DFT results

MnScSe3 [No. 12] by r2SCAN meta-GGA → distance to the next valence band of its spin 0.12 eV
Fe2Rh [No. 65] by r2SCAN meta-GGA → mean Bader basin volume (Fe) 11.1 Å³, mean Bader basin volume (Rh) 16.4 Å³
CaNiZnSi2 [No. 119] by r2SCAN meta-GGA → states at the Fermi level per eV per atom of its element (Ca 3d) 0.26, states at the Fermi level per eV per atom of its element (Ni 3d) 0.57, states at the Fermi level per eV per atom of its element (Zn 3d) 0.018, states at the Fermi level per eV per atom of its element (Si 3p) 0.32
Sr2TbPaO6 [No. 14] by r2SCAN meta-GGA → energy of formation -3.64 eV per atom
TiPd6Al5 [Immm] by r2SCAN meta-GGA → nearest neighbours (Pd–Al) 2.65 Å, nearest neighbours (Ti–Pd) 2.66 Å
Mg2CuSi [No. 38] by r2SCAN meta-GGA → nearest neighbours (Cu–Si) 2.38 Å, nearest neighbours (Mg–Cu) 2.76 Å, nearest neighbours (Mg–Si) 2.76 Å
Cd3TeO6 [R-3] by r2SCAN shifted to the HSE06 gap → computed onset above band gap 0.91 eV, onset of direct absorption at 10 per μm 4.07 eV, direct absorption at 589 nm 0.00 per μm, efficiency of an ideal solar cell 0.5 μm thick by direct absorption 3.7 %
FeV3(PO4)6 [No. 146] by HSE06 hybrid DFT → computed least direct gap 2.50 eV
Cs3AgSe2 [No. 167] by r2SCAN+rVV10 → distance to the next valence band 0.00 eV
Pd3Ag4Au2 [No. 12] by r2SCAN meta-GGA → colour CIELAB (L*) 81, colour CIELAB (a*) 1, colour CIELAB (b*) 4, colour CIELAB (C*) 4
SrAg2ZnAl [No. 44] by r2SCAN meta-GGA → electrons per atom (filled shells, Ag 4d) 9.8, band centre from the Fermi level (filled shells, Ag 4d) -5.13 eV, electrons per atom (filled shells, Zn 3d) 10, band centre from the Fermi level (filled shells, Zn 3d) -7.48 eV, electrons per atom (filled shells, Al 3p) 3.0, band centre from the Fermi level (filled shells, Al 3p) -2.33 eV
NaLiWF6 [No. 15] by r2SCAN+U → energy above hull 18 meV/atom, density 4.71 g/cm³